Formula; Symmetry; System; Functional; Remark; Result
low-density a-InGaZnO4 (ρ = 5.24 g/cm³); -; O atom (bonded to 1 In, 1 Ga and 1 Zn at 1.88 to 2.05 Å), quenched structure 8, no defects; LAK on r2SCAN geometries; "such values missed their lab check; a learned potential made the glass"; quadrupole coupling C_Q of ¹⁷O 4.66 MHz
CCHCHCHCHC(ads) → CCHCHCHCC(ads) + H(ads) on the Ir(111) surface; -; -; RPBE//rev-vdW-DF2; -; activation barrier from the adsorbed reactant 1.29 eV
tetragonal V3B2; No. 127; -; optB88-vdW//rev-vdW-DF2; not checked against measurements; "harmonic free energy of formation at 200 °C -0.671 eV/atom; harmonic free energy of formation at 300 °C -0.663 eV/atom; harmonic free energy of formation at 400 °C -0.656 eV/atom"
bare Mo(110); -; O atom (bonded to 3 Mo of the surface) of reacted CO2 (split into O (on Mo) and CO (on Mo)), coverage 0.89 per nm²; RPBE ΔSCF on r2SCAN+rVV10 geometries; "not checked against measurements; other products may be lower"; core-level O 1s binding-energy shift (relative to O bonded to C in gaseous CO2, after adding the adsorbate-free surface's work function) -6.47 eV
H transfer from adsorbed CH3NH to the Si/Ti-terminated C54-TiSi2(131) surface (unit cell with a < b < c) to give CH2NH* and H*; -; -; RPBE//rev-vdW-DF2; not checked against measurements; reaction energy (each species adsorbed separately) 0.36 eV
aqueous cleavage of the Sn-O bond of Sn(CH3)(OH)2-OSn(OH)2CH3 (a cluster model of a tin-oxo resist) by two HF; -; 3 extra explicit H2O, [preassociated etchant] = 1 M, via initial coordination of the entering group to the metal; ωB97M-V/C-PCM//B3LYP-D4; "this method missed its lab check; includes the metal's uptake of water; the metal may hold too few waters; forms with a further bridge, which can be much lower, were left out"; "Gibbs energy of the fourth intermediate relative to the separated reactants (with the bond whole and a new group other than water on the metal, 25 °C) -70.8 kJ/mol; Gibbs energy of the fifth transition state relative to the separated reactants (Sn-O breaks, 25 °C) -43.8 kJ/mol; Gibbs energy of the product complex relative to the separated reactants (25 °C) -45.4 kJ/mol"
clean (0001) facet of Ru; -; "reaction CoCp(CO)2 → Co(C5H5)(CO)* + CO* (CoCp(CO)2 = dicarbonyl(cyclopentadienyl)cobalt) at a full inhibitor layer of butanethiol (bound by BuSH → C4H9S* + ½ H2; 5.7 per nm²), less one molecule per cell,, 1.57 nm² of surface per supercell"; rev-vdW-DF2//r2SCAN+rVV10; "not checked against measurements; its electronic state is in doubt; the inhibitors move aside, over an unknown barrier; the top may be a constrained point on the way into the layer"; transition-state energy (relative to the separated reactants) 0.94 eV
AlMe2Cl adsorbed on bare α-Al2O3(0001); -; undissociated, 0.73 molecules/nm²; r2SCAN+rVV10; -; "net Bader charge on the adsorbate 0.08 e; vacuum level shift on adsorption -0.15 eV"
Br/Si(001)-(2×1), Br-covered everywhere but the reaction site; -; reaction Si2H6(g) → SiH3* + SiH3* (dissociative adsorption) at the two atoms of one dimer (bare Si and bare Si), slab model with a 2.36 nm² lateral cell; r2SCAN+rVV10; -; "zero-point correction to the activation barrier (from the adsorbed state) -0.03 eV; zero-point correction to the transition-state energy (relative to the separated reactants) 0.01 eV; zero-point correction to the adsorption energy before reaction 0.04 eV; zero-point correction to the reaction energy (from the separated reactants to the product) 0.09 eV"
Si DB with Si_2O backbonding near the SiO2/Si(001) interface; -; 1.2 Å into the Si from interface 1, total charge 0, reaction: Si• + NH3 → Si-NH2 + H; RPBE; "one path at one site in one model; the released atom ends up bonded, not free; an end point may not be fully relaxed; more than one step, with one saddle converged; the path dips below its end; not checked against measurements"; reverse barrier 0.60 eV
gas-phase reaction AlMe2Cl + NH3 → AlMeCl(NH2) + CH4; -; -; ωB97M(2)//PBE0-D3(BJ); "not checked against measurements; the barrier from the reactants' complex may be much higher"; activation enthalpy at 298 K (one step, from separated reactants) 22.0 kJ/mol
SiN(C(CH3)(NCH(CH3)2))(CH(CH3)2)* on Co/Si-terminated CoSi2(110); -; -; optB88-vdW//rev-vdW-DF2; the same calculation in rev-vdW-DF2 missed its lab check; formation energy (against CH4(g), NH3(g), SiH4(g) and H2(g)) 4.51 eV